Calculated properties

## Hf3Si2 on Cd2SeTe(001)
r²SCAN with HSE06 band edges results
remark: this method failed a lab check: a barrier's change between two contacts on one III–V crystal; this method failed a lab check: a barrier's change between two nitrides or other such compounds on Si or Ge
Φ_Bn: -0.229 eV
Φ_Bp: 1.33 eV